Simulation summary

According to rev-vdW-DF2, Si-terminated hexagonal MoSi2(10-11) with adsorbed MoOI3 (remark: the surface itself rearranges) has a molybdenum–oxygen bond length in the adsorbate of 2.03 Å.